We ran PBEsol on the (11-20) facet of Hf2PdNi3Al2 (space group P3m1) (10.2-Å-thick slab) and found that its WF is 4.5 eV.

We ran r²SCANh on Si_B in Eu3B2O6 (space group R-3c) (1-in-8 replacement) and found that its calculated widest gap in the density of states around EF is 1.483 eV, its calculated highest occupied to lowest unoccupied eigenvalue gap is 0.257 eV, its net μ_spin per cell is 83 μB and its maximum local spin moment is 6.792 μB.

We ran HSE06 on the (10-10) surface of PtCu2 (space group P-3m1) (6.9 Å film) and found that its WF is 4.9 eV.

We ran PBEsol on Zn substituting for Cu (11-fold site) in BaCu8P4 (space group P-1) (1 in 16) and found that its density of states within about 0.4 eV of the Fermi energy is 0.277 states/eV per atom.

When Sc5SiSe4 (space group I4/m) is calculated with HSE06, the density of states within about 0.2 eV of the Fermi energy is 0.401 states/eV per atom.

We ran PBEsol on neutral Hf_Ti in a sheet of HfTi2Te6 (36-site supercell, all Δμ = 0 relative to the elemental phases) and found that its E_f is -0.3 eV.

We ran HSE06 on S_Te (site 5 of 7) in MgCd5ZnTe7 (space group R3m) (1-in-21 replacement) (remark: doubtful: it includes the strain energy of another functional's geometry) and found that its ΔE_sub is -0.3 eV.

We ran HSE06 on the (010) facet of HfNb2Sn (space group P21/m) (7.2-Å-thick slab) and found that its calculated band-gap energy is 0.0 eV.

We ran HSE06 on Cl_Br in H6AlO4Br (space group C2/c) (1-in-4 replacement) and found that its a-axis length is 9.022 Å, its unit cell dimension b is 13.55 Å, its c lattice constant is 5.175 Å, its mean dopant-site bond length (CN = 6) is 2.351 Å and its relative change in volume per atom is -1.518 %.

We ran HSE06 on neutral Ga_In in ordered In0.5Ga0.5S0.5Se0.5 (space group Pmn21) (32-site supercell, all Δμ = 0 relative to the elemental phases) (remark: doubtful: it includes the strain energy of another functional's geometry) and found that its E_f is 0.0 eV.

When MgYAg2 (space group P4/mmm) is calculated with PBEsol, the elastic stiffness constant C33 is 106.4 GPa, the elastic stiffness constant C44 is 32.64 GPa, the Voigt-Reuss-Hill Poisson ratio ν_VRH is 0.330, the longitudinal wave speed cL in a polycrystal is 3.987 km/s, the transverse elastic wave velocity in the polycrystal is 2.008 km/s and the Debye temperature from elastic constants is 244.9 K.

We ran r2SCAN on Ti4CoPd (space group P4/mmm) and found that its a-axis length is 3.036 Å, its c lattice constant is 9.876 Å, its density is 6.511 g/cm³, its mean nearest-neighbour (NN) spacing is 2.667 Å and its minimum distance between any two atoms is 2.606 Å.

We ran PET-OMat-S (machine-learned potential) on LaZnGa3 (space group P21/m) and found that its bulk modulus B0 is 61 GPa.

We ran PBEsol on the (101) facet of Cu2ZrF8 (space group I422) (14.1-Å-thick slab) and found that its conduction band minimum below the vacuum level is 7.5 eV.

When ZrNi5Al4 (space group P4/mmm) is calculated with HSE06 (remark: doubtful: it includes the strain energy of another functional's geometry), the ΔEf is -0.6 eV per atom.

We ran r2SCAN on a neutral Rh-on-Al antisite (next to 5 Al, 4 Rh, 4 Ru and 1 Ta) in TaRu2RhAl2 (space group P4mm) (48-atom cell, from the pure elements) (remark: doubtful) and found that its E_f is 2.3 eV.

We ran HISS on the (100) facet of CdZn2STe2 (space group I-4m2) (6.3-Å-thick slab) and found that its calculated band-gap energy is 2.3 eV.

When the (100) facet of Na2BaSiSe4 (space group I-42m) (11.1-Å-thick slab) is calculated with SCAN+rVV10, the conduction band minimum below the vacuum level is 3.4 eV.

When the (110) facet of Cs5F4Cl (space group C2/m) (8.1-Å-thick slab) is calculated with PET-MAD-S 1.6 (machine-learned potential), the surface energy per unit area is 0.3 J/m^2.

When the (110) facet of NbMo2 (space group I4/mmm) (6.7-Å-thick slab) is calculated with PBEsol, the WF is 4.7 eV.

When BaZn2O3 (space group Immm) is calculated with r2SCAN, the atomic volume is 13 A^3/atom.

We ran r2SCAN on the (11-20) facet of AcCuTeO6 (space group P312) (10.4-Å-thick slab) and found that its ionization potential (IP) is 6.5 eV.

We ran AM05 on Mn_Si in Zn2SiO4-V (1-in-4 replacement) and found that its net μ_spin per cell is 3 μB and its maximum local spin moment is 2.618 μB.

We ran PET-OMat-S (machine-learned potential) on Cd substituting for Li in LiTbCu2P2 (space group C2/m) (1 in 4) and found that its ΔE_sub is 2.1 eV.